DFT results

With r²SCAN, we obtain for Sc4Rh2Pt in R-3m an EFG V<sub>zz</sub> (Rh) of -2.15 ×10²¹ V/m² and a rhodium electric field gradient (EFG) asymmetry parameter of 0.00.
With r2SCAN+rVV10, we obtain for Li<sub>3</sub>Tl<sub>3</sub>MgBr<sub>8</sub> in R-3m an EFG V<sub>zz</sub> (Mg) of 0.152 ×10²¹ V/m², a magnesium electric field gradient (EFG) asymmetry parameter of 0.00, an unsigned quadrupole coupling constant (QCC) of Mg of 0.731 MHz and a max. NQR freq. (Mg) of 0.219 MHz.
With r2SCAN+U, we obtain for MnPO<sub>4</sub> in C2/c an EFG V<sub>zz</sub> (Mn) of -1.99 ×10²¹ V/m², a manganese electric field gradient (EFG) asymmetry parameter of 0.25, an unsigned quadrupole coupling constant (QCC) of Mn of 15.9 MHz, a max. NQR freq. (Mn) of 4.71 MHz, an EFG V<sub>zz</sub> (P) of 0.41 ×10²¹ V/m² and a phosphorus electric field gradient (EFG) asymmetry parameter of 0.59.
With r²SCAN, we obtain for Ca<sub>3</sub>Zn<sub>9</sub>Ga<sub>2</sub> in Immm an EFG V<sub>zz</sub> (Ga) of -3.73 ×10²¹ V/m², a gallium electric field gradient (EFG) asymmetry parameter of 0.44, an unsigned quadrupole coupling constant (QCC) of Ga of 15.4 MHz and a max. NQR freq. (Ga) of 7.95 MHz.
Calculations on CrMoO4F in P4/nmm with r2SCAN+U yield an EFG V<sub>zz</sub> (Cr) of 5.28 ×10²¹ V/m², a chromium electric field gradient (EFG) asymmetry parameter of 0.03, an unsigned quadrupole coupling constant (QCC) of Cr of 19.2 MHz, a max. NQR freq. (Cr) of 9.58 MHz, an EFG V<sub>zz</sub> (Mo) of 9.07 ×10²¹ V/m² and a molybdenum electric field gradient (EFG) asymmetry parameter of 0.03.
Calculations on Sr2AcPaO6 in P21/c with r²SCAN yield an EFG V<sub>zz</sub> (Pa) of 17.0 ×10²¹ V/m² and a protactinium electric field gradient (EFG) asymmetry parameter of 0.74.
Calculations on CdInNpBr<sub>6</sub> in P-31c with r2SCAN+U yield an EFG V<sub>zz</sub> (Cd) of -0.062 ×10²¹ V/m², a cadmium electric field gradient (EFG) asymmetry parameter of 0.00, an EFG V<sub>zz</sub> (In) of -0.40 ×10²¹ V/m², an indium electric field gradient (EFG) asymmetry parameter of 0.00, an unsigned quadrupole coupling constant (QCC) of In of 7.51 MHz and a max. NQR freq. (In) of 1.25 MHz.
With r²SCAN, we obtain for MgNbVO6 in P42nm an EFG V<sub>zz</sub> (Mg) of 0.26 ×10²¹ V/m², a magnesium electric field gradient (EFG) asymmetry parameter of 0.51, an unsigned quadrupole coupling constant (QCC) of Mg of 1.27 MHz, a max. NQR freq. (Mg) of 0.366 MHz, an EFG V<sub>zz</sub> (Nb) of -2.91 ×10²¹ V/m² and a niobium electric field gradient (EFG) asymmetry parameter of 0.39.
With r2SCAN+U, we obtain for AgNiPdO<sub>4</sub> in Imma an EFG V<sub>zz</sub> (Ag) of -1.80 ×10²¹ V/m², a silver electric field gradient (EFG) asymmetry parameter of 0.83, an EFG V<sub>zz</sub> (Ni) of -0.84 ×10²¹ V/m², a nickel electric field gradient (EFG) asymmetry parameter of 0.35, an unsigned quadrupole coupling constant (QCC) of Ni of 3.28 MHz and a max. NQR freq. (Ni) of 1.67 MHz.
With r2SCAN+U, we obtain for NaFeGe2O6 in C2/c an EFG V<sub>zz</sub> (Na) of 1.13 ×10²¹ V/m², a sodium electric field gradient (EFG) asymmetry parameter of 0.75, an unsigned quadrupole coupling constant (QCC) of Na of 2.84 MHz, a max. NQR freq. (Na) of 1.55 MHz, an EFG V<sub>zz</sub> (Fe) of -1.84 ×10²¹ V/m² and an iron electric field gradient (EFG) asymmetry parameter of 0.07.
Calculations on CuNi<sub>2</sub>S<sub>4</sub> in Cmmm with r²SCAN yield an EFG V<sub>zz</sub> (Cu) of -1.26 ×10²¹ V/m², a copper electric field gradient (EFG) asymmetry parameter of 0.30, an unsigned quadrupole coupling constant (QCC) of Cu of 6.69 MHz and a max. NQR freq. (Cu) of 3.40 MHz.
With r2SCAN+rVV10, we obtain for Li2BaGeTe4 in I-42m an EFG V<sub>zz</sub> (Te) of 53.4 ×10²¹ V/m² and a tellurium electric field gradient (EFG) asymmetry parameter of 0.01.